Fe3Co2 [R-3m] was studied in DFT-r2SCAN, where its shear modulus equals 124 GPa and its Young's modulus equals 310 GPa.
Within DFT-r2SCAN, Cu4Si [I4/m] is found to have a volume of 11.6 Å³/atom.
Within r²SCAN+rVV10, Mg$_{4}$BAsSe$_{4}$ [#29] (no spin) is found to have a density of 4.23 g/cm³ and a cohesive energy of 3.80 eV/atom.
Within DFT-r2SCAN, Ir$_{2}$Os$_{3}$V$_{9}$B$_{22}$ [#187] is found to have a shear modulus of 215 GPa.